crystal; symmetry; functional; elastic constant C44 [GPa]; Poisson's ratio (Hill); vL (polycrystal) [km/s]; transverse acoustic velocity vT in polycrystalline form [km/s]; Debye temperature ΘD from the average sound velocity [K]
Fe4Pt4Ni; I4/mmm, No. 139; MACE-MPA-0 (machine-learned potential); 109.7; 0.325; 4.563; 2.322; 323.1
Co5Ga4Ge; P4/mmm, No. 123; MACE-MPA-0 (machine-learned potential); 90.50; 0.335; 5.446; 2.711; 396.4